Computed values

| Crystal | Space group | System | Method | Result |
|---|---|---|---|---|
| Ca$_6$HfSe$_8$ | Fm$\bar{3}$m | - | PBEsol | hole mass (harmonic mean over directions) 0.456 m_e; shear modulus (Hill average) 30.06 GPa; Young's modulus (Hill average) 74.00 GPa; elastic constant C11 101.7 GPa; elastic constant C12 17.88 GPa; elastic constant C44 24.01 GPa |
| YAgSe$_2$ | P2/m | - | PBEsol | formation energy -1.20 eV per atom |
| Zr3IrRhAuZn3 | P3 | neutral Rh-on-Zr antisite, 27-atom cell | r2SCAN+SOC | density of states within about 0.4 eV of the Fermi level 0.547 states/eV per atom |
| ZrNb2Al | P4/mmm | Sn substituting for Al, 1 in 8 | r²SCAN | lattice constant a 4.032 Å; lattice constant c 4.623 Å; mean distance from the doped site to its 12 nearest neighbours 3.031 Å; change in volume per atom 0.850 % |